Computed values

crystal & case & method & remark & I$_{IR}$ per cell (E ⊥ surface) [km/mol] \\
\hline
bare silicon (001) surface with a 2×1 reconstruction & band of the O-H stretch of OH bonded to Si (one mode per cell) at the reacting site after the step H2O(g) → OH* + H* (at the two atoms of one dimer (bare Si and bare Si)), in-plane cell area of 2.4 nm² & rev-vdW-DF2 & not checked against measurements; the product may have lower forms & 11 \\